Computed values

rev-vdW-DF2 predicts that the reaction SiHOCH3* → SiOCH3* + H* on Si-terminated ZrSi2(021) (axes c < a < b) (remark: the barrier may be too low, as DFT didn't follow the whole path) has a length of the breaking Si-H bond in the transition state of 2.08 Å, a TS imaginary mode frequency with a frozen slab (absolute value) of 682 cm^-1, a net QTAIM charge on the adsorbate in the transition state of -0.49 e and a ZPE correction to the forward barrier of -0.09 eV.

HSE06 predicts that diffusion of the F_O-Va_O complex in monoclinic ZrO2 (space group P2_1/c) (path: the lowest for long-range travel within one plane, charge +1) (remark: a rival form or path lies close; not checked against measurements) has a minimum eigenvalue of ΔPij = Pij(saddle) − ⟨Pij(ground state)⟩, averaged over orientations, P being the elastic dipole tensor (positive for expansion) of -7.3 eV, a second-largest eigenvalue of the migration dipole tensor P_sad − ⟨Pgs⟩, ground state averaged over its orientations, positive sign for dilation of -0.5 eV and a highest principal value of the activation elastic dipole tensor (saddle point minus orientation-averaged ground state, positive for expansion) of 5.6 eV.

PBEsol gives the band of the Si-O stretch of OH bonded to Si (the lower in wavenumber of 2 such; one mode per cell) at the reacting site before the step O-H* + O-SiH3* → (O)2SiH2* + H2 (earlier: SiH3(NiPr2) binds at O-H and loses NiPr2 as HNiPr2) on amorphous SiO2 with 4.1 OH per nm² (1.5 nm² cell) (remark: one small patch, and a learned potential made the glass) a mean internuclear distance r of the bonds taking part in the stretch of 1.642 Å.

ωB97M-V/SMD//B3LYP-D4 gives the aqueous oxidation of the Ge-Ge bond of GeH3-GeH3 (a cluster model of germanium) by ClO⁻ (3 further explicit waters, etchant at 1 mol/L, one-step oxidation) (remark: this method missed its lab check; only the oxidant's O transfer was searched, and its Cl transfer may be much faster; ωB97M-V's barriers for Ge and SiGe are far above those from measured etch rates) a ΔE‡_elec(gas) contribution to ΔG‡ (25 °C) of 18.2 kJ mol⁻¹, a continuum solvation contribution to ΔG‡ at 25 °C of 48.7 kJ mol⁻¹, a zero-point energy contribution to the Gibbs free energy of activation at 25 °C of 8.3 kJ mol⁻¹, a thermal enthalpy term in the activation free energy at 25 °C of -1.7 kJ mol⁻¹ and an entropy term (-TΔS) of the free energy barrier at 25 °C of 56.2 kJ mol⁻¹.

harmonic transition-state theory on RPBE//rev-vdW-DF2 predicts that the reaction O2* → 2 O* on Al-terminated NiAl(100) (remark: the path may rise further; it probably has a faster way to split; only an estimate, as no saddle converged) has a decadic logarithm of the forward rate coefficient in s⁻¹ at 200 °C of 12.0, a decadic logarithm of the forward rate coefficient in s⁻¹ at 300 °C of 12.1, a decadic logarithm of the forward rate coefficient in s⁻¹ at 400 °C of 12.1, a log10 kb (s⁻¹ per site, unit coverages) at 300 °C of -25.8 and a log10 of the reaction probability per incident gas molecule at 300 °C of 0.0.

r²SCAN+rVV10 gives the reaction S-S + HCl → S-Cl + H-S of one molecule with one S-S bond in amorphous GeS2 network (selected S–S bond, r = 2.05 Å, low TS energy, attacked S bound to 1 S and 1 Ge, leaving S bound to 1 S and 1 Ge at 100° to the bond) (remark: not checked against measurements; a learned potential made the glass) a pre-reactive complex energy relative to the separated reactants (free molecule and empty glass) of -0.19 eV.

PBEsol on HSE06 geometries predicts that rhodium at an interstitial site (Rh_i) in 4H-SiC (space group P6_3mc) (4H polytype, charge +2, spin 1/2, about Cs symmetry, nucleus: Rh with 6 C at 2.16 to 2.32 Å and 5 Si at 2.16 to 2.63 Å, part of the defect and with the most spin) (remark: transition-metal guests' couplings missed their lab check; the orbital term is left out, and may be large) has an A_iso(¹⁰³Rh) of 19.7 MHz and an anisotropic ¹⁰³Rh hyperfine constant b (A∥ = a + 2b) of -16.1 MHz.

optB88-vdW//rev-vdW-DF2 predicts that atomic H adsorbed on Al-terminated RuAl(100) precovered with 2.5 acac per nm² (1.61 nm² cell, acac: acetylacetonate) (remark: the same calculation in rev-vdW-DF2 missed its lab check on clean surfaces) has an E_f [reference species: H2(g)] of -0.33 eV.

r²SCAN+rVV10 predicts that Pd on 1L 1T-PtS2 (one adsorbed atom) has a closest S separation at the energetically most favourable adsorption site of 2.42 Å, a had at the global-minimum site (zero at the clean surface's outermost atom) of 1.38 Å, a Bader charge in the ground-state adsorption site of 0.26 e and an abs(μ_spin) on the adatom (Hirshfeld, lowest site) of 0.00 μ_B.

ωB97M-V//r²SCAN+rVV10 with a CCSD(T) cluster correction predicts that the reaction SiH4(g) + H* → SiH3* + H2(g) (exchange with a surface group; the molecule's Si atom gives one of its own H atoms to the leaving group, and takes the surface's) at a surface Sn atom next to Ge on H-terminated Ge(001)-(2×1) (2.56 nm² supercell) (remark: not checked against measurements; a lower path may exist) has an activation energy with respect to the adsorbed reactant of 2.61 eV, an apparent barrier referenced to separated reactants of 2.36 eV, a ΔE‡_rev (adsorbed products) of 2.74 eV and a ΔE‡_overall, largest rise from any state to a subsequent one, desorption step included of 2.61 eV.

r²SCAN on HSE06 geometries gives a defect pair of a hafnium-on-aluminum substitution and a hafnium-on-aluminum substitution (Hf_Al–Hf_Al) in 2H-AlN (charge +1, spin 1/2, about Cs symmetry, nucleus: N with 2 Al at 1.85 to 1.87 Å and 2 Hf at 2.05 Å, 2.05 Å from the atom with the most spin) (remark: in a test radical the isotropic part was over 25% off the all-electron value) an isotropic part of the nitrogen-14 hyperfine tensor of 3.43 MHz and a ¹⁴N anisotropic hyperfine constant b (A∥ = a + 2b) of 2.56 MHz.

ωB97X-D3(BJ) predicts that the RhH2Cl···H2 precursor complex on the gas-phase protolysis pathway to RhH3 + HCl (calculated as a singlet) has a relative entropy at 298 K and 1 bar (vs. separated reactants) of -112.7 J/(mol K), a d(Rh–H) of the additional bond between the reactants of 1.67 Å, a MBO of the extra Rh–H bond between the two reactants of 0.42 and a net Hirshfeld charge on the first reactant moiety of -0.05 e.

r²SCAN+rVV10//rev-vdW-DF2 predicts that the reaction SiH2I2* → SiHI2* + H* on Si-terminated tetragonal MoSi2(112) precovered with 2.4 (CH3)3CN per nm² (supercell area of 1.65 nm²) (remark: not checked against measurements) has a reaction energy with each species adsorbed separately of -1.26 eV.

r²SCAN predicts that Zr-doped Σ7 (0001) twist grain boundary in hcp Ru (most stable solute configuration, Γ = 1/1.33 atoms/nm²) has a shortest Zr-Ru distance from the solute of 2.63 Å, a QTAIM charge of the Zr solute of 1.58 e and a Voronoi volume of the Zr solute of 15.1 Å^3.

r²SCAN predicts that interstitial F at the Si-terminated CoSi2(111)/Ta-terminated WC-type TaN(0001) coincidence interface (one solute atom per 0.86 nm², with TaN strained -2.2% and -2.2% to fit a 7:12 surface-cell match at 10.9° rotation) (remark: not checked against measurements; an idealized interface, with no sites tried inside the TaN; the conductor would break within itself first) has a free-surface segregation energy from its most stable form, which pushes one Co off its site into an interstice, in bulk CoSi2 (negative if bound) (solute on the TaN fracture surface) of -4.34 eV.

LAK on r²SCAN geometries gives an O atom (bonded to 1 Ga and 2 Zn; 2.82 Å from the defect) at interstitial H (charge +1; as a hydroxyl; nearest metals Zn at 2.3 Å, Zn at 2.5 Å, Ga at 2.6 Å, Zn at 2.8 Å and Zn at 2.9 Å) in a-GaZnO (Ga:Zn = 1:2) (remark: such values missed their lab check; a learned potential made the glass; the sign means little, as η is near 1) a ¹⁷O QCC (C_Q) of -2.92 MHz.

rev-vdW-DF2 predicts that the elementary step SiH2Cl2* → SiHCl2* + H* on NbSi2(10-12) (Si termination) with CH3 pre-adsorbed at 7.8 per nm² (supercell area of 1.53 nm²) (remark: not checked against measurements; the surface itself rearranges; it may split as it lands; may include a further rebuilding of the surface) has a reaction energy with each species adsorbed separately of -0.45 eV.

r²SCAN+rVV10 gives wurtzite-structure AlN containing 12.5 at.% lithium and 25 at.% silicon relative to total cations (unstressed, one Al30Si12Li6N48 SQS, uniform polarity inversion across the flat-layer hexagonal state) (remark: not checked against measurements) an activation barrier for ferroelectric switching of 229.8 meV per formula unit, a total energy change on polarization reversal with the dopant configuration frozen of 0.0 meV per formula unit and a c-axis spontaneous polarization, half the polarization change on switching of 139.8 μC cm⁻².

r²SCAN+rVV10 gives the band of the Si-H stretch of SiH2 bonded to Cl and Si (2 modes per cell) at the reacting site after the step SiH3Cl(g) → SiH2Cl* + H* (at the two atoms of one dimer (bare Si and bare Si)) on bare Si(001)-2×1 (2.4 nm² surface cell) (remark: not checked against measurements; the product may have lower forms) a per-cell infrared absorption intensity for light polarized normal to the surface of 23 km/mol.

PBEsol on rescaled r²SCAN geometries predicts that a free-standing 1.14 nm thick (001) film of TaP (space group I41md) (8 atomic layers, unlike faces with the top one Ta-terminated, with 9 N atoms/nm² adsorbed in an ordered layer on the top face) (remark: not checked against measurements) has a nitrogen adsorption energy ΔE_ads per adatom (referenced to ½ N2, negative if favorable, without zero-point correction) of -1.19 eV.

rev-vdW-DF2 predicts that Al(C2H5)I2 adsorbed on Al/Cu-terminated θ-CuAl2(101) (remark: some starts fell apart, so it may be short-lived) has a change in zero-point energy upon adsorption of 0 eV, a q_ads (Bader) of -0.18 e, a work function change upon adsorption at one adsorbate per 1.41 nm² of -0.05 eV and a top harmonic vibrational frequency of the adsorbed species of 2981 cm^-1.

PBE0-D3(BJ)/SMD//B3LYP-D4 gives the aqueous cleavage of the Si-O bond of Si(OH)3-OSi(NH2)3 (a cluster model of silicon oxynitride) by OH⁻ (3 further explicit waters, etchant at 1 mol/L, associative path) (remark: this method missed its lab check; the change with temperature is unreliable) a log10 of the reaction rate per bond in 1/s from the Eyring equation at 80 °C with 1 M etchant of 3.3.

r²SCAN+rVV10 with HSE06 band edges gives In on Al's site in GaAlSb2 (space group P-4m2) (an ordered alloy) a sole stable charge state of 0.00 e.

r²SCAN-D4//ωB97X-D3(BJ) predicts that the gas-phase ion-pair formation e⁻ + Mn(OH)(acac) → Mn(acac)⁺ + OH⁻ + e⁻ (acac: acetylacetonato) (remark: not checked against measurements) has a thermodynamic threshold energy at 0 K of 8.92 eV.

B3LYP-D4/C-PCM predicts that the second transition state in the aqueous oxidation of the Si-Ge bond of Si(OH)2-Ge on an edge of a ten-atom cage cut from silicon and capped with H, as on a (100) face, with Si elsewhere (a cluster model of SiGe) by peracetic acid (3 further explicit waters, etchant at 1 mol/L, multistep oxidation; at this point: Ge-O forms, Si-Ge breaks and O-O breaks) has a d(Si–Ge) for the bond to the leaving group of 2.489 Å and a magnitude of the imaginary vibrational frequency of 272 cm^-1.

transition-state theory on r²SCAN+rVV10 with PBEsol's prefactor predicts that one adsorbed Si atom on an Rh(110) substrate (remark: this method missed its lab check on barriers; the slab's magnetism may be an artefact) has a rate constant k_hop(25 °C) per path, second easiest direction of 6.5e-12 s⁻¹, a rate constant k_hop(100 °C) per path, second easiest direction of 3.9e-07 s⁻¹, a rate constant k_hop(250 °C) per path, second easiest direction of 0.11 s⁻¹ and a rate constant k_hop(400 °C) per path, second easiest direction of 110 s⁻¹.

r²SCAN predicts that palladium at the Mo(110)//bcc Ta(110) coincidence interphase boundary (1 solute per 0.63 nm², 9:8 surface unit cell match, twist angle 19.5°, Ta strain 1.1% and 1.1%) (remark: not checked against measurements; an idealized interface, with no sites tried inside the Ta; an atom of the conductor has entered the other material) has an impurity segregation energy from substitutional solution in bulk molybdenum, energetically most favourable site (negative if bound) of -1.14 eV.

HSE06 (relaxed in HSE06) predicts that a-In2O3 with interstitial O (at a site where it rests at charge 0 as a peroxide ion, with O bonded to In at 2.20 Å, In at 2.49 Å, In at 2.58 Å, In at 2.65 Å, and O bonded to In at 2.21 Å, In at 2.27 Å, In at 2.31 Å) (remark: a learned potential made the glass; not checked against measurements, and a related check on crystals missed; one site in one model; a lower form of another sort isn't counted) has an effective correlation energy U of -1.19 eV.

r²SCAN + T-matrix gives chlorine at an interstitial site (Cl_i) in wurtzite GaN (space group P6_3mc) (q = +1) (remark: not checked against measurements; the defect's scattering is probably a little low; a charged defect's resonance can depend on the cell's size) a lowest phonon resonance frequency (sharp or broad resonance) in the scattering phase shifts of 2.1 THz.

rev-vdW-DF2 on r²SCAN+rVV10 geometries gives the reaction Ga-O + CH3OH → Ga-OCH3 + H-O of one molecule with one Ga-O bond in amorphous InGaZnO4 network (single representative site, bond length 2.01 Å, nearest neighbors 5 O for the attacked Ga and 2 Ga and 2 Zn for the leaving O, whose other bonds lie at 89°, 106° and 126° to the breaking bond) (remark: the same calculation in r2SCAN+rVV10 missed its lab check on reaction energies; a learned potential made the glass; other bonds change too; the search is unsure in glasses with a metal; the molecule falls apart with no barrier; includes a lasting rearrangement of the glass) a net reaction energy E_rxn (reference: molecule in vacuum and empty glass matrix, negative values favorable) of 1.85 eV.

HSE06 predicts that nitrogen at an interstitial site (N_i) in ZrHfO4 (space group Pc) (total magnetic moment 1 μB for q = +4 and 0 μB for q = +3, metastable configuration at q = +3) (remark: one charge is never the lowest (negative U); an unsure charge correction) has a configuration-coordinate difference ΔQ between the q = +4 and q = +3 equilibrium geometries of 3.11 amu^½ Å and a largest single-atom relaxation between charge states +4 and +3 of 0.41 Å.

r²SCAN+rVV10 predicts that a shorted capacitor of polar (Pca21) Hf0.5Zr0.5O2 (111) between Pt(111) electrodes (6 cation planes thick, ordered alloy, fcc Pt strained to fit the film, abrupt single-domain model, polarization counted from cubic fluorite, polarized from bottom to top, with one O vacancy just above cation plane 4 from the bottom (by its place in the cubic fluorite), on a site that is fourfold in the bulk, one per 45 Å², neutral cell) (remark: not checked against measurements; an electrode reconstructed) has a number of electrons donated by the defect to the bottom electrode's own atoms (Bader analysis) of 0.30 and a Bader electron transfer from the defect to the top electrode atoms of 0.53.